AsRh3Y [I4mm, No. 107]; r2SCAN; unscreened free-carrier plasma energy ħω_p 3.44 eV; lowest plasmon energy 14.57 eV; −Re(ε)/Im(ε) at a wavelength of 633 nm 0.07; solar absorptance at zero transmittance 39 %; visible transmittance T_vis at a film thickness of 10 nm 20 %; hyperbolic bandwidth 0.00 eV
MoRhTiV [P4mm, No. 99]; r2SCAN; unscreened free-carrier plasma energy ħω_p 2.90 eV; minimum unscreened ħω_p over polarizations 2.54 eV; lowest plasmon energy 11.12 eV; −Re(ε)/Im(ε) at a wavelength of 633 nm 0.30; solar absorptance at zero transmittance 34 %; visible transmittance T_vis at a film thickness of 10 nm 14 %
SeTe [Cmcm, No. 63]; r2SCAN+rVV10; unscreened free-carrier plasma energy ħω_p 9.10 eV; minimum unscreened ħω_p over polarizations 8.05 eV; lowest plasmon energy 6.03 eV; −Re(ε)/Im(ε) at a wavelength of 633 nm 4.5; solar absorptance at zero transmittance 7 %; visible transmittance T_vis at a film thickness of 10 nm 22 %
Ba2CuIn4Ga3 [P-4m2]; r2SCAN; unscreened free-carrier plasma energy ħω_p 4.01 eV; minimum unscreened ħω_p over polarizations 2.89 eV; lowest plasmon energy 11.22 eV; −Re(ε)/Im(ε) at a wavelength of 633 nm 0.22; solar absorptance at zero transmittance 39 %; visible transmittance T_vis at a film thickness of 10 nm 20 %
BaMnPZn [P4/nmm, No. 129]; r2SCAN+rVV10; unscreened free-carrier plasma energy ħω_p 2.51 eV; minimum unscreened ħω_p over polarizations 1.24 eV; lowest plasmon energy 11.09 eV; solar absorptance at zero transmittance 51 %; visible transmittance T_vis at a film thickness of 10 nm 46 %; hyperbolic bandwidth 0.00 eV
Al3Sc4 [P6/mmm, No. 191]; r2SCAN; unscreened free-carrier plasma energy ħω_p 4.13 eV; minimum unscreened ħω_p over polarizations 3.92 eV; lowest plasmon energy 14.23 eV; −Re(ε)/Im(ε) at a wavelength of 633 nm 0.20; solar absorptance at zero transmittance 40 %; visible transmittance T_vis at a film thickness of 10 nm 24 %
PdZnZr6 [I4/mmm, No. 139]; r2SCAN; unscreened free-carrier plasma energy ħω_p 2.89 eV; minimum unscreened ħω_p over polarizations 2.65 eV; lowest plasmon energy 16.03 eV; −Re(ε)/Im(ε) at a wavelength of 633 nm 0.41; solar absorptance at zero transmittance 35 %; visible transmittance T_vis at a film thickness of 10 nm 22 %
Al8MgPd6 [R-3, No. 148]; r2SCAN; unscreened free-carrier plasma energy ħω_p 5.40 eV; minimum unscreened ħω_p over polarizations 4.79 eV; lowest plasmon energy 16.47 eV; −Re(ε)/Im(ε) at a wavelength of 633 nm 0.20; solar absorptance at zero transmittance 40 %; visible transmittance T_vis at a film thickness of 10 nm 35 %
Ag2Br7Cs2Tl [I4/mmm, No. 139]; r2SCAN+rVV10; unscreened free-carrier plasma energy ħω_p 2.33 eV; minimum unscreened ħω_p over polarizations 0.23 eV; lowest plasmon energy 1.51 eV; transparency window width above the plasmon energy 0.00 eV; solar absorptance at zero transmittance 70 %; visible transmittance T_vis at a film thickness of 10 nm 93 %
CuGe2LaMg [I-4m2, No. 119]; r2SCAN; unscreened free-carrier plasma energy ħω_p 3.31 eV; minimum unscreened ħω_p over polarizations 2.99 eV; lowest plasmon energy 14.02 eV; solar absorptance at zero transmittance 49 %; visible transmittance T_vis at a film thickness of 10 nm 21 %; hyperbolic bandwidth 0.00 eV
Mn2P [P4/nmm]; r2SCAN; unscreened free-carrier plasma energy ħω_p 2.41 eV; minimum unscreened ħω_p over polarizations 1.27 eV; lowest plasmon energy 20.22 eV; solar absorptance at zero transmittance 48 %; visible transmittance T_vis at a film thickness of 10 nm 21 %; hyperbolic bandwidth 0.00 eV
Ta10Ga6C [P-31m]; r2SCAN; unscreened free-carrier plasma energy ħω_p 3.12 eV; minimum unscreened ħω_p over polarizations 2.08 eV; lowest plasmon energy 20.31 eV; solar absorptance at zero transmittance 46 %; visible transmittance T_vis at a film thickness of 10 nm 18 %; hyperbolic bandwidth 0.00 eV
Zr8Ta [I4/mmm]; r2SCAN; unscreened free-carrier plasma energy ħω_p 5.17 eV; minimum unscreened ħω_p over polarizations 5.10 eV; lowest plasmon energy 8.23 eV; −Re(ε)/Im(ε) at a wavelength of 633 nm 0.34; solar absorptance at zero transmittance 36 %; visible transmittance T_vis at a film thickness of 10 nm 25 %
Ga4NiPt3Sr2 [P-4m2, No. 115]; r2SCAN; unscreened free-carrier plasma energy ħω_p 4.41 eV; minimum unscreened ħω_p over polarizations 3.11 eV; lowest plasmon energy 13.00 eV; −Re(ε)/Im(ε) at a wavelength of 633 nm 0.66; solar absorptance at zero transmittance 33 %; visible transmittance T_vis at a film thickness of 10 nm 32 %
Cu5NiSc6 [Cmmm, No. 65]; r2SCAN; unscreened free-carrier plasma energy ħω_p 4.71 eV; minimum unscreened ħω_p over polarizations 4.41 eV; lowest plasmon energy 13.11 eV; −Re(ε)/Im(ε) at a wavelength of 633 nm 0.35; solar absorptance at zero transmittance 39 %; visible transmittance T_vis at a film thickness of 10 nm 52 %
Ge2Zr [Fddd, No. 70]; r2SCAN; unscreened free-carrier plasma energy ħω_p 5.47 eV; minimum unscreened ħω_p over polarizations 5.26 eV; lowest plasmon energy 17.91 eV; solar absorptance at zero transmittance 40 %; visible transmittance T_vis at a film thickness of 10 nm 19 %; hyperbolic bandwidth 0.00 eV